First-principles data

GGA-PBEsol gives randomly placed Ta atoms on Rh sites in Rh (space group Fm-3m) (2.9 per 100 lattice sites) a typical distance from Ta to the nearest Ta of 4.18 Å, a typical distance from Ta to the nearest Rh of 2.64 Å and a typical distance from Rh to the nearest Rh of 2.66 Å.